Simulation summary

[r²SCAN+rVV10] YbI2 [P63mc]: net magnetic moment μ = 0.0 μB/atom
[r²SCAN+U, by a search for non-collinear orders] LiMoO2 [I41/amd]: total magnetization from a noncollinear calculation = 0.00 μB per formula unit
[r²SCAN+D4] P2S16 [P1]: ρ_calc = 1.95 g/cc
[r²SCAN] Tl2UO4 [Pbam]: net magnetic moment μ = 0.0 μB/atom
[r²SCAN+rVV10] LaHTe [P-6m2]: formation energy = -1.5 eV/atom
[r²SCAN linear response] Au2CrF7 [C2/m]: spin-wave bandwidth (linear response) = 557 meV
[r²SCAN+D4] As4S4·2H2O [C2]: formation energy = -0.5 eV/atom
[r²SCAN+rVV10] AgCoS2 [P63/mmc]: formation energy = -0.4 eV/atom